Experimentally, AlF3 (R-3c) has a = 4.92 Å (hexagonal) and a density of 3.197 g/cm³ (293 K). Calculations on alpha-AlF3 (space group R-3c) with PBEsol yield a unit-cell parameter a of 4.946 Å, a c-axis lattice parameter of 12.51 Å, a mass density of 3.157 g/cm3 and a ⟨dNN⟩ of 1.808 Å. When AlN (F-43m) is measured, the band gap is 5.34 eV (zincblende). Calculations on aluminium nitride (space group F-43m) with HSE06@PBE yield a calculated band-gap energy of 4.62 eV.